{"compound": "amorphous Co20Al80", "system": "melt-quenched", "method": "PBEsol", "remark": "a learned potential made the glass", "typical distance from each Co atom to its closest Co neighbor [Å]": 3.05, "typical interatomic distance from cobalt to the closest aluminum [Å]": 2.34, "typical distance from each Al atom to its closest Al neighbor [Å]": 2.64}